Within LDA, Sc2S2Se (Immm) is found to have an electron band mass of 0.45 m_0.

Pt3Fe2Mo (P4/mmm) was studied in PET-OMat-S (machine-learned potential), where its minimum optical phonon frequency ω_min at the Γ point (imaginary modes negative) equals 59.97 cm-1.

Within HISS, a (110) film of Ru3PtGeSi3 (about 11 Å thick, with Pb for the outermost Si) is found to have an electron work function of 4.02 eV.

Within HSE, a (100) slab of Cu2Ag3Co (C2/m) (8.2-Å-thick slab) is found to have a magnetic moment per atom of 0.33 μB per atom.

A (10-10) film of Hf6Sn2Ge (about 13 Å thick (on the ordered crystal's own axes), with In for the outermost Sn) was studied in r²SCAN, where its electron work function equals 4.08 eV.

InGeTe (C2/m) was studied in r²SCAN+D3(BJ), where its volume equals 31.2 Å^3/atom.

AlNiW (Cmmm) was studied in PET-OMat-S (machine-learned potential) (remark: doubtful: it relaxed to a cell whose proportions differ from the given one's by over 8%), where its bulk elastic modulus equals 197 GPa.

Within N12, Ga3Au4 (Fmm2) is found to have a density of states N(E) averaged over approximately E_F ± 0.4 eV of 0.377 states/eV per atom.

A neutral Tl vacancy (site 2 of 2) in SrTl2SnCl6 (R3) (30-atom cell) was studied in GW (G₀W₀@r²SCAN), where its computed widest gap in the density of states around E_F equals 2.367 eV and its computed energy gap between occupied and unoccupied states equals 1.986 eV.

A (11-20) slab of RbHS (R3m) (15.5-Å-thick slab) was studied in r²SCAN, where its EA equals 1.28 eV.

Within r²SCAN, the (110) surface of PdAu2Sn2Sb2 (C2/m) (11.9 Å film) is found to have a density of states N(E) averaged over approximately E_F ± 0.2 eV of 0.351 states/eV per atom.

Within r²SCAN, the Sb_P defect (next to 4 In) in Ga4In3P4As3 (R3m) (1 of 12 replaced) is found to have an energy of substitution of 0.89 eV.

ordered Cd0.25Zn0.375Hg0.375S0.75Se0.25 (P1) was studied in r²SCAN (remark: doubtful: it includes the strain energy of another functional's geometry), where its formation enthalpy equals -0.60 eV/atom.

A (001) slab of MoHfGe (Pnma) (8.3-Å-thick slab) was studied in BEEF-vdW, where its electron work function equals 4.49 eV.

Within SCAN, H4MnS2Cl2 (C2/m) is found to have a magnetic moment per atom of 0.56 μB per atom.

Within rVV10, In3Se4 (R-3m) is found to have a density of states N(E) averaged over approximately E_F ± 0.4 eV of 0.210 states/eV per atom.

In3Ir2Ti3 (P-62m) was studied in r²SCAN, where its density of states N(E) averaged over approximately E_F ± 0.4 eV equals 0.440 states/eV per atom.

Within GGA-PBEsol, the As_Te defect in NaRb5O2Te (P4/mmm) (1 of 4 replaced) is found to have a total magnetic moment per cell of 1 μ_B and a highest spin moment of any atom of 0.633 μ_B.

The V_Co× defect in CsCl-type CoZr (supercell size: 32 atoms, chemical potential limit: Zr-rich) was studied in r²SCAN (remark: not the ground state), where its formation energy equals 0.99 eV.

The Sb_S defect (next to 6 Mg) in PbMgSSe (P-6m2) (1 of 8 replaced) was studied in TASK, where its total magnetic moment per cell equals 1.017 μ_B and its highest spin moment of any atom equals 0.290 μ_B.

The Au_Rh defect in Pt3Rh (I4/mmm) (1 of 8 replaced) was studied in r²SCAN, where its lattice constant a equals 3.914 angstrom, its c equals 7.838 angstrom, its average nearest-neighbor distance at the 12-coordinate dopant site equals 2.804 angstrom and its volume change per atom equals 0.788 %.

Within r²SCAN, a (001) film of La2Ni3Si2 (about 12 Å thick (on the ordered crystal's own axes), with Cu for the outermost Ni) is found to have a density of states N(E) averaged over approximately E_F ± 0.2 eV of 0.739 states/eV per atom.

Within HSE, a (100) slab of CsPO2H2 (Pnma) (12.7-Å-thick slab) is found to have an EA of 0.61 eV.

V2Pd2C (R-3m) was studied in r²SCAN+SOC, where its density of states N(E) averaged over approximately E_F ± 0.4 eV equals 0.856 states/eV per atom.

ordered BaMg0.5Zn1.5Al2 (P-4m2) was studied in HISS, where its density of states N(E) averaged over approximately E_F ± 0.4 eV equals 0.418 states/eV per atom.

Within HSE, a (110) slab of AgNbHf2 (P4/mmm) (9.5-Å-thick slab) is found to have an electron work function of 4.18 eV.

WPt2 (Cmcm) was studied in PET-OMat-S (machine-learned potential), where its formation enthalpy equals -0.32 eV/atom.

Within DD-RSH-CAM, AlIn5P2As4 (P1) is found to have a computed widest gap in the density of states around E_F of 0.969 eV and a computed energy gap between occupied and unoccupied states of 0.969 eV.

A (101) slab of ZnCr4V5 (P4/mmm) (8.6-Å-thick slab) was studied in HSE12s, where its computed band gap equals 0.00 eV.

A (10-11) slab of TlOsO3 (R-3) (9.0-Å-thick slab) was studied in r²SCAN, where its computed minimum direct energy gap equals 0.386 eV.

Within HSE, the P_O defect (1-fold site) in TiBi2O5 (Cmc21) (1 of 20 replaced) is found to have a computed widest gap in the density of states around E_F of 1.505 eV, a computed energy gap between occupied and unoccupied states of 1.505 eV, a total magnetic moment per cell of 1 μ_B and a highest spin moment of any atom of 0.472 μ_B.

Within r²SCAN, a (11-20) slab of ZnGdPO (R-3m) (5.8-Å-thick slab) is found to have a surface formation energy of 1.08 J/m².